rutile TiO2, point defect Os_Ti, M_tot = 1 μ_B at q = +3, M_tot = 2 μ_B at q = +2; DFT-HSE06 (remark: depends on the cell's size; such values missed their lab check); emission linewidth at 0 K for electron capture by the +3 charge state: 0.47 eV